Simulation summary

hydroxylated monoclinic HfO$_2$(-111) surface (2.3 terminal OH/nm², 2.3 bridging OH/nm²), surface Hf atom (bonded to 6 O, and to N of the adsorbate; 1.5 Å below the adsorbate-free surface's top heavy atom) beside intact adsorbed HNEt2, adsorbate coverage of 0.76 per nm² by r²SCAN ΔSCF on r²SCAN+rVV10 geometries (remark: its lab check passed, but had no case like this; less sure for a transition metal in a compound) -> core-level Hf 4f7/2 binding-energy shift (relative to the substrate's own line) 0.16 eV, initial-state part of the Hf 4f7/2 shift (relative to the substrate's own line) 0.11 eV, final-state (screening) part of the Hf 4f7/2 shift (relative to the substrate's own line) 0.05 eV